DFT results

Calculations on the (010) surface of ScTi2N3 (Immm) (4.3 Å film) with DFT-PBEsol yield a surface formation energy of 1.50 J/m2.
Calculations on a (110)-oriented PtCaAs surface (Pmc2₁, no. 26) (11.7 Å film) with r²SCAN+rVV10+SOC (remark: doubtful: it includes the strain energy of another functional's geometry) yield a surface formation energy of 1.38 J/m2.
With HISS, we obtain for a (112̄0)-oriented NiRhRu₄ surface (P3m1, no. 156) (4.0 Å film) (remark: doubtful: it includes the strain energy of another functional's geometry) a surface formation energy of 3.10 J/m2.
Calculations on a (110)-oriented ordered IrIn₀.₅Ga₀.₅ surface (P4/mmm, no. 123) (12.6 Å film) with OFR2 (remark: doubtful: it includes the strain energy of another functional's geometry) yield a surface formation energy of 1.66 J/m2.